First-principles data

[HISS] monoclinic HfO2, H–Zr defect pair (H_i–Zr_Hf), N↑ − N↓ equivalent to 1 μB at q = 0 and 0 μB at q = -1, higher-lying local minimum at q = -1 (remark: one charge is never the lowest (negative U); this method missed its lab check): (0/-1) charge transition level above the VBM = 6.40 eV, (0/-1) charge transition level below the CBM = 0.18 eV
[LAK with a full core hole on r2SCAN geometries] amorphous In-Ga-Zn oxide (In:Ga:Zn = 10:1:1), O atom (neighbours In at 2.08 Å (which has 6 O), In at 2.12 Å (5 O), In at 2.17 Å (5 O)), defect-free, quenched sample 4, 1 eV broadening, energy scale calibrated to ZnO's measured peak (remark: such values missed their lab check; a learned potential made the glass): oxygen K-edge absorption peak energy (5th of 5 peaks) = 544.1 eV
[r2SCAN+rVV10] rutile-type TiO2–SiO2 superlattice with (100) interfaces, m = 3 and n = 1 cation layers, stress σ = 0, SG P2/m, parent rutile basis (remark: this method missed its lab check; undoped rutile TiO2 comes out much too soft): soft TO mode frequency for E ∥ a = 193 cm^-1, soft-mode wavenumber along b = 193 cm^-1, soft-mode frequency (E ∥ c) = 107 cm^-1, soft-mode share of the a-axis lattice permittivity = 0.37, soft-mode fraction of the ionic dielectric constant along b = 0.61, soft-mode fraction of the ionic dielectric tensor component ε_ion,cc = 0.17
[CCSD(T)//PBE0-D3(BJ)] gas-phase reaction Rh(EtCp)(cod) + NH3 → Rh(NH2)(cod) + EtCpH, cod: 1,5-cyclooctadiene (remark: not checked against measurements): reaction enthalpy change, ΔH_rxn (298 K) = 225.7 kJ mol⁻¹
[PBEsol ΔSCF on r2SCAN+rVV10 geometries] Ru(0001), with a quarter layer of O in hcp hollows (2×2), C atom (bonded to H, 2 C and Mg; one of 5 alike) of intact adsorbed MgCp2, coverage 0.99 per nm² (remark: its lab check passed, but had no case like this; partly dissociated, with a bond stretched by over 18%): BE(C 1s) relative to the Fermi edge with single-line experimental calibration = 284.22 eV
[HISS] a regular O atom near the interface of amorphous HfO2 on amorphous InGaZn4O7, 5.5 Å into the amorphous HfO2 from interface 2, total charge +1, reaction: among the atoms of O-H, a step that breaks O-H, O-Hf, Hf-H and Hf-O and forms Ga-O, O-Hf, O-Hf, Hf-O, Hf-O, Hf-O and O-H (remark: one path at one site in one model; an end point may not be fully relaxed; not checked against measurements): energy of reaction (final minus initial state) = -1.35 eV
[HSE06 ΔSCF] SiO2 with an underlying Si3N4 layer, Si atom (bonded to 1 O at 1.70 Å and 1 N at 1.71 Å with an angle of 104°; 0.0 Å from the defect's centre; 0.2 Å into the amorphous Si3N4 from the interface) at a Si dangling bond (backed by two N and one O) (charge -1; 0.2 Å into the amorphous Si3N4 from the interface) in a stack (remark: atoms' shifts narrowly missed their lab check; one small model of the interface; the frozen core made Si's shifts 12% too large in test molecules): Si 2p CLS vs. the same atom with the defect absent = -1.39 eV
[GGA-PBEsol] substitutional S on the Al sublattice at the L12 Al3Sc Σ11[1-10](113) STGB, A = 1.11 nm² per solute (remark: not checked against measurements): solute binding energy at the most stable site relative to a substitutional site in bulk Al3Sc, negative if bound = -0.85 eV
[rev-vdW-DF2] bare Cu(111) surface, ordered monolayer of the sulfonic acid C6H6O3S (R-SO3H → RSO3* + ½ H2, R = phenyl), grafting density 5.21 molecules/nm², 2 per simulation cell (remark: this kind of calculation missed its lab check): molecular layer thickness, taken as the vertical distance from the uncoated surface's top atom to the layer's top atom, H not counted = 7.0 angstrom
[HSE] trigonal YOF, B on the O site (remark: the host's gap may be too narrow): (+3/+1) charge transition level above the VBM = 4.35 eV, (+3/+1) charge transition level below the CBM = 2.28 eV, (+1/-1) charge transition level above the VBM = 4.61 eV, (+1/-1) charge transition level below the CBM = 2.02 eV, (-1/-2) charge transition level above the VBM = 5.06 eV, (-1/-2) charge transition level below the CBM = 1.57 eV
[r2SCAN+rVV10] (110) surface of ZnF2, reaction Zn(Me2amd)* + F* + H(Me2amd)(g) → Zn(Me2amd)2* + HF(g) (Me2amd = N,N'-dimethylacetamidinate) at a top Zn atom (originally bonded to 5 F), surface unit cell of 1.65 nm² (remark: not checked against measurements; a state may be metastable): reaction energy of the ligand uptake step = 0.15 eV
[HSE06 on r2SCAN geometries] amorphous InGaZnO4 of low density (5.24 g/cm³), Ga atom (bonded to 4 O at 1.86 to 1.93 Å), defect-free, quenched sample 5 (remark: such values missed their lab check; a learned potential made the glass): C_Q (e²qQ/h) of ⁷¹Ga = 23.5 MHz
[HSE] tetragonal (P42/nmc) Hf0.5Zr0.5O2 with Y on 3.12% of the cation sites, Sc on 3.12% of the cation sites and compensating vacancies on 1.56% of the O sites, stress-free, one quasi-random Hf15Zr15YScO63 cell (remark: not checked against measurements): theoretical energy gap (counting any defect levels) = 5.7 eV
[r2SCAN+rVV10] WF6 adsorbate on a distorted, bare cubic TaN(100) slab, molecular adsorption, coverage 0.65 nm⁻² (remark: this method missed its lab check; a lower magnetic state wasn't used; the thin slab distorts; the surface is metastable, as it has a lower form; a bond of the surface opens): adsorption energy, negative when adsorption is favourable = -4.54 eV
[RPBE ΔSCF on r2SCAN+rVV10 geometries] bare TiN(100), C atom (bonded to H, O and C, and to Ti of the surface) of intact adsorbed MeCHO, coverage 0.86 per nm² (remark: not checked against measurements): core-level C 1s binding-energy shift (relative to C bonded to H, O and C in gaseous MeCHO, after adding the adsorbate-free surface's work function) = -6.73 eV
[HSE06+rVV10 on r2SCAN+rVV10 geometries] one Ru atom on free-standing pristine monolayer 1H-WSe2, at 4% biaxial tension (remark: not checked against measurements): permeation barrier across the sheet, referenced to the lowest-energy site = 1.01 eV